crystal	symmetry	system	method	remark	result
HfZrSn2S8	C2/m	+1.2% biaxial strain in the (001) plane	r²SCAN	-	strain energy per atom 2.061 meV atom⁻¹; ⟨σ_∥⟩ (tension positive) 1.198 GPa
triclinic C20H20S2	P-1	-	HISS	doubtful	directionally averaged hole effective mass (harmonic mean) 3.377 mₑ
orthorhombic PtCdSi	Pnma	-	TM	-	atomic volume 16.5 Å³/atom
VPt2S6	P-3m1	-	r2SCAN+D3(BJ)	-	formation energy from the elements -0.67 eV/atom